YScPtPd intermetallic (F-43m); HSE06; elastic tensor component C44: 22.36 GPa; Poisson's ratio (Voigt–Reuss–Hill average): 0.391; longitudinal acoustic velocity (polycrystalline average): 4.072 km s⁻¹; polycrystalline transverse sound velocity: 1.722 km s⁻¹; θ_D from elastic constants: 215.0 K
SiF4 (I-43m); LDA (remark: without LO-TO splitting); highest phonon wavenumber at q = 0 (without LO–TO splitting): 934 cm^-1
lanthanum platinum indium boride (LaPt2In2B) (P4/mmm); SOGGA; E_f: -0.48 eV per atom
strontium magnesium arsenide (Sr2MgAs2) (Cmc21); r²SCAN; E_f: -1.28 eV per atom
Y4Te3S4 (C2/m), +3.6% shear strain between [100] and [010]; HISS; calculated band gap: 2.39 eV
Pt2Pd3 intermetallic (I4/mmm), +0.5% biaxial strain in the (110) plane; SevenNet-l3i5 (machine-learned potential); lowest optical-branch frequency at the BZ center (negative for an imaginary mode): 60.45 cm^-1
Zr2AuAl2 (P4/mbm); HISS; calculated band gap: 0.00 eV
AlAg2InO4 (P-3m1); GGA-PBEsol; elastic tensor component C33: 405.3 GPa; elastic tensor component C44: 13.83 GPa; Poisson's ratio (Voigt–Reuss–Hill average): 0.371
CdSiP2 (I-42d), +2% biaxial strain in the (100) plane, other dimensions held; GGA-PBEsol; lowest optical-branch frequency at the BZ center (negative for an imaginary mode): 67.40 cm^-1; ⟨ε_∞⟩: 11.27; isotropically averaged refractive index n(λ → ∞): 3.356 [experimental value: unstrained CdSiP2 (I-42d): refractive index 3.379 (at 632.8 nm, along c, 300 K)]
Ba2BN2H (R-3m); r²SCAN; atomic volume: 22.1 A^3/atom
H3SBr (R3m), -3% uniaxial strain along [1-100]; r2SCAN+D3(BJ) (remark: doubtful: it relaxed to a cell whose proportions differ from the given one's by over 8%; without LO-TO splitting); highest phonon wavenumber at q = 0 (without LO–TO splitting): 2167 cm^-1
Pd2AuCu intermetallic (P4/mmm); PBEsol+DMFT; max. long-lived d moment (PM state): 0.043 μ_B; largest instantaneous d-electron local moment: 0.620 μ_B; mass enhancement m*/m: 1.055
BiSeCl (P63mc); PET-MAD-S 1.6+D3(BJ) (machine-learned potential); κ_l,avg (300 K): 2.755 W m⁻¹ K⁻¹; lattice contribution to the thermal conductivity normal to the c axis at 300 K: 3.696 W m⁻¹ K⁻¹; c-axis component of the lattice thermal conductivity tensor at 300 K: 0.874 W m⁻¹ K⁻¹; isotropic average of the lattice thermal conductivity tensor at 300 K in the absence of isotopic disorder: 2.768 W m⁻¹ K⁻¹
magnesium zinc oxide (Mg6ZnO7) (I4/mmm), +2.4% biaxial strain in the (110) plane; PET-OMAD-S (machine-learned potential); atomic volume: 9.7 A^3/atom
Ti3ScSb2P2 (P3m1); PET-OMat-S (machine-learned potential); elastic tensor component C44: 93.46 GPa; Poisson's ratio (Voigt–Reuss–Hill average): 0.258; longitudinal acoustic velocity (polycrystalline average): 5.818 km s⁻¹; polycrystalline transverse sound velocity: 3.324 km s⁻¹; θ_D from elastic constants: 412.7 K
LiNCO (R-3); LDA; calculated minimum direct band gap: 4.914 eV